Simulation summary

| compound | case | method | shortest bond length between an C atom of the adsorbate and an Ru atom of the surface [Å] | shortest bond length between an H atom of the adsorbate and an Ru atom of the surface [Å] | largest adsorption-induced change in C-H bond length [Å] | largest adsorption-induced change in Ru-C bond length [Å] | largest Δr(C–C) upon adsorption [Å] |
|---|---|---|---|---|---|---|---|
| RuCp2 adsorbed on Ru(0001), with a quarter layer of O in hcp hollows (2×2) | coverage 0.99 per nm², intact | r²SCAN+rVV10 | 2.37 | 1.95 | 0.058 | 0.024 | 0.017 |